{"compound": "InSbS4", "space_group": "#74", "method": "r2SCAN", "energy of formation [eV/atom]": -0.38}
{"compound": "NH4LuCl4", "space_group": "#15", "method": "r²SCAN+rVV10", "energy of formation [eV/atom]": -1.47}
{"compound": "Pd2Ni6LaCaB2", "space_group": "#191", "method": "r2SCAN", "electrons per atom (filled shells, Pd 4d)": 9.3, "band centre from the Fermi level (filled shells, Pd 4d) [eV]": -3.11, "electrons per atom (filled shells, B 2p)": 2.8, "band centre from the Fermi level (filled shells, B 2p) [eV]": -4.35}
{"compound": "Sn3AuY5", "space_group": "#193", "method": "r2SCAN", "elastic constant (C11) [GPa]": 145, "elastic constant (C12) [GPa]": 49.6, "elastic constant (C13) [GPa]": 37.9, "elastic constant (C33) [GPa]": 91.5, "elastic constant (C44) [GPa]": 39.3}